DFT results

According to HSEsol, ScInGaN3 (C2/c) has a theoretical band gap of 2.58 eV.

At the GGA-PBEsol level, trigonal BaSr2Ti3O9 (P-3m1) (under biaxial strain of +2% in the (11-20) plane, other dimensions fixed) (remark: doubtful) shows an energy relative to the unstrained cell of 12.65 meV/atom.

According to PBE+D2, cubic SrH2 (Fm-3m) has a formation energy of -0.59 eV/atom. Measurements on SrH2 (α, PbCl2 type, Pnma) find a formation enthalpy of -177 kJ/mol (298 K).

At the r²SCAN level, rhombohedral Sn5Se2Te3 (R-3m) (under uniaxial strain of -1.2% in the [0001] direction) shows a volume of 30.1 Å³/atom.

According to GGA-PBE, ZrSiC2 (Cm) has a hole mass (harmonic mean over directions) of 1.625 m_e.

According to GGA-PBEsol, cubic LiBr (Fm-3m) (at the lattice parameters of LiCl) has a shear modulus (Hill average) of 36.09 GPa, a Young's modulus (Hill average) of 91.24 GPa, an elastic constant C11 of 128.5 GPa, an elastic constant C12 of 32.40 GPa and an elastic constant C44 of 29.76 GPa. In experiments on unstrained LiBr (NaCl structure, Fm-3m), the Young's modulus is 37.67 GPa (polycrystal, 298 K, Voigt-Reuss-Hill average of single-crystal constants, from single-crystal elastic constants). In experiments on unstrained LiBr (rock salt, Fm-3m), the shear modulus is 14.7 GPa (300 K, Hill average of single-crystal elastic constants, ultrasonic pulse).

According to GGA-PBEsol, trigonal Co2Pd (P-3m1) (-2% (0001) biaxial strain) has a net magnetic moment of 1.22 μB/atom.

According to GGA-PBE, orthorhombic PdNiAg2 (Pmmm) (magnetic moments reversed on every other (001) plane) has a volume of 15.4 Å³/atom.

At the r²SCAN level, LiBiTeO6 (Imma) shows a longest distance from O to its first shell of neighbours of 2.092 Å.

At the GGA-PBE level, orthorhombic Ga4PAs3 (Amm2) (under uniaxial strain of +1.2% in the [100] direction) shows a lattice constant a of 4.069 Å, a lattice constant b of 8.041 Å, a lattice constant c of 11.31 Å, a density of 4.798 g/cm³, a mean distance to the nearest neighbour of 2.442 Å and a shortest distance from P to its first shell of neighbours of 2.411 Å.

At the r²SCAN level, trigonal Pb4Nb2O9 (P-3m1) shows a formation energy of -2.03 eV/atom.

At the SevenNet-0 (machine-learned potential) level, a sheet of Bi2S3 (+3.6% biaxial strain in its plane) shows an energy relative to the unstrained cell of 17.00 meV/atom and a mean in-plane stress, positive in tension of 2.514 N/m.